Crystal	Symmetry	Case	Theory	Remark	Result
ZnO₂	#205	fluorine on the oxygen site (F_{O})	r2SCAN with HSE06 band edges	further charges may be stable	acceptor level (0/−) above E_v 1.21 eV; acceptor level (0/−) below E_c 3.26 eV
wurtzite AlN	#186	vacancy on the nitrogen sublattice (V_{N})	DFT (r2SCAN)	at or just beyond a band edge in HSE06	triple acceptor level (2−/3−) above E_v 5.44 eV